DFT results

According to r2SCAN+rVV10, Ba2AlTiTe5 (space group Cmc21) has an average spin moment per Ti atom including induced moments of 1 μB.

According to DFT (r2SCAN), YCoZn2 (space group Cmcm) has an average spin moment per Co atom including induced moments of 1.04 μB.